Simulation summary

At the N12 level, AgAuB2O4 in C2, #5 (remark: doubtful: it includes the strain energy of another functional's geometry) shows a mixing enthalpy with respect to C2/c AgBO$_2$ and C2/c AuBO$_2$ of -15.08 meV/atom.